* gaseous TaO(NH2), name: amidooxotantalum: ωB97X-D3(BJ) zero point energy (ZPE) 0.755 eV, lowest harmonic frequency 206 cm⁻¹, highest harmonic frequency ω_max 3675 cm⁻¹
* gaseous SiH2Me⁻, singlet, anion of: dihydrido(methyl)silicon: ωB97X-D3(BJ) zero point energy (ZPE) 1.355 eV, lowest harmonic frequency 205 cm⁻¹, highest harmonic frequency ω_max 3081 cm⁻¹
* gaseous BH2(NCO)⁻, doublet, anion of: (isocyanato)borane: ωB97X-D3(BJ) zero point energy (ZPE) 0.827 eV, lowest harmonic frequency 121 cm⁻¹, highest harmonic frequency ω_max 2577 cm⁻¹
* gaseous CFBr⁺, doublet, cation of: bromofluoromethylene: ωB97X-D3(BJ) zero point energy (ZPE) 0.168 eV
* gaseous CaI⁺, singlet, cation of: calcium monoiodide: ωB97X-D3(BJ) zero point energy (ZPE) 0.021 eV, harmonic frequency 337 cm⁻¹
* gaseous SbO2(OH)⁻, doublet, anion of: hydroxodioxoantimony: ωB97X-D3(BJ) zero point energy (ZPE) 0.481 eV, lowest harmonic frequency 204 cm⁻¹, highest harmonic frequency ω_max 3843 cm⁻¹
* gaseous SeH(tBu)⁺, doublet, cation of: (tert-butyl)hydridoselenium: ωB97X-D3(BJ) zero point energy (ZPE) 3.523 eV
* gaseous MgCl(NHMe)⁻, doublet, anion of: chloro(methylamido)magnesium: ωB97X-D3(BJ) zero point energy (ZPE) 1.459 eV, lowest harmonic frequency 79 cm⁻¹, highest harmonic frequency ω_max 3568 cm⁻¹